Calculated properties

Within DFT-r2SCAN, As substituting for P in LaH6P3O12 [P3] (1 in 9) (remark: doubtful: the cell isn't fully relaxed) is found to have a substitution energy of 3.98 eV.